DFT results

B3 BeS
functional: PET-MAD-S 1.6 (machine-learned potential)
remark: without LO-TO splitting
highest Γ-point phonon frequency: 569 cm^-1

Nb3Ti2Mo4 (P-3m1), on the lattice of Nb3W2Mo4
functional: WC
remark: doubtful
DOS within ~0.2 eV of E_F: 1.068 states/eV per atom

Mg3BN3 (P4/mmm), +2% uniaxial strain along [001], other dimensions held
functional: r²SCAN
remark: without LO-TO splitting
highest Γ-point phonon frequency: 1755 cm^-1

LaMnAsO6 (P312)
functional: MS0
magnetic moment per atom: 0.3 μ_B/atom

NbMo3 (Immm)
functional: r²SCAN
volume: 16 A^3/atom

TiNbRu3Ga (Amm2), -1.5% uniaxial strain along [001]
functional: r²SCAN
lowest optical phonon frequency at Γ (imaginary shown as negative): 130.2 cm^-1

In2BiSb3Te2 (P1)
functional: r²SCAN-L
remark: doubtful: it includes the strain energy of another functional's geometry
InSb2Te–InBi2Te mixing energy (P-1 endmembers as reference): -5.791 meV/atom

Y3ZnHgIn (I4/mmm)
functional: PBEsol
bulk modulus: 69 GPa

Y2Sc6O (Fm-3m)
functional: PBEsol
volume: 22 A^3/atom

TiNb2WN4 (Pmm2)
functional: PET-OMAD-S (machine-learned potential)
ΔE_f: -1.2 eV atom⁻¹

Pb4CdTe3Se2 (C2/m)
functional: LDA
remark: doubtful: the cell and its end members may not have kept one structure
Pb4CdTe5–Pb4CdSe5 mixing energy (I4/m endmembers as reference): 18.43 meV/atom

TaAlC2 (P4/mmm)
functional: AM05
DOS within ~0.2 eV of E_F: 0.228 states/eV per atom
mean carrier speed at the Fermi energy: 5.120 10⁵ m/s

Pt3ZnGa2 (P4/mmm)
functional: PET-OMat-S (machine-learned potential)
polycrystalline shear modulus in the Voigt-Reuss-Hill approximation: 30.62 GPa
aggregate Young's modulus Y (VRH): 86.51 GPa
c11: 183.4 GPa
c12: 169.8 GPa
c13: 119.2 GPa
c33: 311.6 GPa

BaSiF6 (R-3m)
functional: PBEsol
bulk modulus: 61 GPa

B2NP (Pmn21)
functional: PET-OMAD-S (machine-learned potential)
remark: without LO-TO splitting
highest Γ-point phonon frequency: 995 cm^-1

In5GaAs4Sb2 (C222)
functional: HSE06
volume: 29 A^3/atom

Ba2SiS4 (P21/m)
functional: SevenNet-l3i5 (machine-learned potential)
polycrystalline shear modulus in the Voigt-Reuss-Hill approximation: 11.03 GPa
aggregate Young's modulus Y (VRH): 28.28 GPa
ν_H: 0.281
polycrystalline P-wave velocity: 3.177 km s⁻¹
speed of sound (shear waves, polycrystal): 1.752 km s⁻¹
Debye temperature Θ_D from the average sound velocity: 190.4 K

RbKZrF6 (P312)
functional: HSE06
calculated direct band gap: 9.052 eV

Rb2K2CdSb2 (R-3m)
functional: PET-OMat-S (machine-learned potential)
remark: without LO-TO splitting
highest Γ-point phonon frequency: 203 cm^-1

WIr4Al3 (P4/mmm)
functional: r²SCAN+SOC
calculated energy gap: 0.0 eV

BeAt2 (C2/c)
functional: HSE06+D3
volume: 39 A^3/atom

PtAl4Sn (P4/mmm), on the lattice of PtAl4Ge
functional: WC
DOS within ~0.2 eV of E_F: 0.224 states/eV per atom

Sc5Al2N7 (R-3m), +1.5% biaxial strain in the (0001) plane
functional: HSE06
calculated direct band gap: 2.564 eV

V6Mo (R-3), +3% biaxial strain in the (0001) plane
functional: r²SCAN
lowest optical phonon frequency at Γ (imaginary shown as negative): 152.2 cm^-1

Cd2SrAs2 (P-3m1)
functional: HSE12
volume: 26 A^3/atom

Ba9TeSe2 (C2/m)
functional: HSE06
ΔE_f: -1.0 eV atom⁻¹

BaTiF6 (Fm-3m)
functional: HSE06
ΔE_f: -3.8 eV atom⁻¹

BaPtSb2 (P2/m)
functional: HSE06
ΔE_f: -0.9 eV atom⁻¹

MgSc2SeS2Te (P1)
functional: SevenNet-0 (machine-learned potential)
polycrystalline shear modulus in the Voigt-Reuss-Hill approximation: 9.60 GPa
aggregate Young's modulus Y (VRH): 25.10 GPa
ν_H: 0.307
polycrystalline P-wave velocity: 3.366 km s⁻¹
speed of sound (shear waves, polycrystal): 1.777 km s⁻¹
Debye temperature Θ_D from the average sound velocity: 190.3 K

SrPd2SiP (I4mm)
functional: rev-vdW-DF2
volume: 18 A^3/atom

TiRhCu (C2/c)
functional: MACE-MPA-0 (machine-learned potential)
remark: without LO-TO splitting
highest Γ-point phonon frequency: 260 cm^-1

LiCaAs (P4/nmm)
functional: SCAN
calculated energy gap: 1.6 eV